DFT results

DFT-r2SCAN gives Ti at the Sc position (TiSc) (8-fold site) in Sc5Ge3 [P63/mcm, hexagonal] (1 in 20) a substitution energy of 0.56 eV.
DFT (LDA) predicts that Ge at the Al position (GeAl) in LaYGaAl [F-43m, cubic] (1 in 16) has a DOS near EF (about ±0.4 eV) of 0.512 states/eV per atom.